| Compound | Symmetry | System | Method | Remark | Lowest frequency of resonant phonon scattering, identified from phase shifts, sharp or broad [THz] |
|---|---|---|---|---|---|
| BN | F-43m | Zr on B's site, neutral, 1 unpaired electron | HSE06 (partly with r2SCAN force constants) + T-matrix | not checked against measurements; leaves out scattering by the defect's spin or reorientation; from a small supercell, whose images affect the defect strongly; the force constants are rough | 3.5 |
| 4H-silicon carbide | P6_3mc | rhodium at the silicon position (Rh(Si)), polytype 4H, h site of the Si sublattice, defect charge +1 | HSE06 (partly with r2SCAN force constants) + T-matrix | not checked against measurements; the defect's scattering is probably a little low; a charged defect's resonance can depend on the cell's size; from a small supercell, whose images affect the defect strongly | 4.5 |
| β-gallium oxide | C2/m | antimony at the gallium position (Sb(Ga)), charge-neutral, on the Ga(oct) sublattice | r2SCAN + T-matrix | not checked against measurements | 1.5 |
| wurtzite aluminum nitride | - | scandium at the aluminum position (Sc(Al)), zero net charge | r2SCAN + T-matrix | not checked against measurements | 5.5 |
| zinc-blende boron phosphide | F-43m | arsenic at the boron position (As(B)), charge state +1, 1 unpaired electron | r2SCAN + T-matrix | not checked against measurements; leaves out scattering by the defect's spin or reorientation | 4.1 |
| indium gallium zinc oxide | R3m | oxygen vacancies, ordered structural model, O site with 1 Ga and 3 In nearest neighbors, q = +2 | PBEsol (partly with r2SCAN force constants) + T-matrix | not checked against measurements; the defect's scattering is probably a little low; a charged defect's resonance can depend on the cell's size; the real, disordered material conducts heat much less well; a lower structure may have been missed; this charge state may not be the stable one | 2.3 |
| wurtzite gallium nitride | P6_3mc | iron interstitial (Fe(i)), +2 charge state with 4 unpaired e⁻ | r2SCAN + T-matrix | not checked against measurements; the defect's scattering is probably a little low; a charged defect's resonance can depend on the cell's size; leaves out scattering by the defect's spin or reorientation | 2.9 |
| magnesium oxide | Fm-3m | boron at the magnesium position (B(Mg)), defect charge -1, B relaxes away from the ideal site | HSE06 (partly with r2SCAN force constants) + T-matrix | not checked against measurements; the defect's scattering is probably a little low; a charged defect's resonance can depend on the cell's size | 4.7 |